First-principles data

crystal; space group; system; method; remark; result; lab value
orthorhombic KHg2; Imma, #74; uniaxial strain ∥ [100]: -2.4%; DFT-PBE; -; "longest Hg bond length in the first coordination shell 3.232 Å; average strain perpendicular to the loading direction 1.065 %"; -
Cd2SSe; R-3m; -; revTPSS; doubtful; near-Fermi-level density of states (DOS, window half-width ≈ 0.2 eV) 0.055 states/eV per atom; -
trigonal Sr2SbCl; P3m1, #156; -; PET-OMat-S (machine-learned potential); -; "Hill-averaged shear modulus G_H 7.23 GPa; Young's modulus E in the Hill approximation 19.62 GPa; elastic tensor component C11 38.10 GPa; elastic tensor component C12 15.21 GPa; elastic tensor component C13 15.08 GPa; elastic tensor component C33 37.80 GPa"; -
orthorhombic Ti2Mo2Ge3Si5; Amm2, #38; -; MACE-MPA-0 (machine-learned potential); without LO-TO splitting; highest Γ-point phonon frequency 367 cm-1; -
rhombohedral Fe2Pt3; R-3m, #166; FM state; DFT (LDA); doubtful; magnetic moment 0.0 μB/atom; -
orthorhombic Ta6NbC7; Immm, #71; under biaxial strain of +2% in the (010) plane; DFT (r2SCAN); -; "longest Ta bond length in the first coordination shell 2.286 Å; lattice strain Δd/d_0 of the (010) planes -0.612 %"; -
tetragonal InAlSb2; P-4m2, #115; -; HSE06@PBE; -; calculated smallest direct gap 1.347 eV; -
h-BN; P63/mmc; +1.5% uniaxial strain along [1-100]; PBE0; -; calculated band gap 5.5 eV; unstrained BN (hexagonal, P63/mmc): band gap 6.4 eV (approximate)
CsCl-type IrAl; -; -; DFT-PBE; without LO-TO splitting; highest Γ-point phonon frequency 281 cm-1; -
monoclinic In3Ga3As4Sb2; Cm, #8; -; DFT (r2SCAN); doubtful: it includes the strain energy of another functional's geometry; E_form -0.3 eV atom⁻¹; -
rock salt silver(I) bromide; -; -; PBE0@PBE; -; calculated band gap 2.7 eV; band gap 2.7 eV (rock-salt)
CrMoCSi; R3m; -; DFT-PBEsol; -; E_form -0.2 eV atom⁻¹; -
monoclinic Pb2ZrTiSe6; Cm, #8; -; DFT-PBEsol; -; E_form -0.8 eV atom⁻¹; -
triclinic Al5GaAs4Sb2; P1, #1; under biaxial strain of +2% in the (100) plane; DFT-PBE; -; electron effective mass m* 0.07 m0; -
ZrGeO4; P-4m2; -; DFT (LDA); -; E_form -2.7 eV atom⁻¹; -
orthorhombic Rb2Zn3GeAs4; C222, #21; under biaxial strain of -2% in the (001) plane; PET-MAD-S 1.6 (machine-learned potential); -; volume 24 Å³ per atom; -